[r2SCAN+rVV10] monoclinic Rb2Li2ZrSe4 (C2/m, #12): energy above hull = 0.0 meV/atom, cohesive energy = 3.95 eV/atom, density = 4.31 g/cm³
[r2SCAN+U] triclinic Sr16V12O39 (P1, #1): elastic constant (C11) = 283 GPa, elastic constant (C12) = 88.5 GPa, elastic constant (C13) = 84.8 GPa, elastic constant (C22) = 273 GPa, elastic constant (C23) = 85.6 GPa, elastic constant (C33) = 255 GPa
[r2SCAN+rVV10] Rb2Th2S5 (Cmce): electron mass (along c) = 0.54 m_e, electron mass (along b) = 0.56 m_e, electron mass (along a) = 8.1 m_e
[r2SCAN meta-GGA] HfRh5Si (P4/mmm): states at the Fermi level = 0.64 per eV per atom